Simulation summary

r²SCAN gives B2 lithium auride a colour CIELAB (L*) of 93, a colour CIELAB (a*) of -3, a colour CIELAB (b*) of 6 and a colour CIELAB (C*) of 6.
r2SCAN shifted to the HSE06 gap gives LiNbFeGe [F-43m] a direct absorption at 589 nm of 1.5 per μm and an efficiency of an ideal solar cell 0.5 μm thick by direct absorption of 11.0 %.
r²SCAN gives monoclinic Au1 Ga2 Sc8 [C2/m] an electrons per atom (filled shells, Ga 4p) of 2.9 and a band centre from the Fermi level (filled shells, Ga 4p) of -2.04 eV.
r²SCAN gives Mg5ZnGa4 [P4/mmm] a density of 4.21 g/cm³.